Crystal  Space group  Case  Method  Net moment [μB/atom]
TiMoCo  P3m1  on the lattice of WMoCo  LDA  0.22
FeCo$_{2}$Rh  I$\bar{4}$m2, no. 119  -  LDA  0.79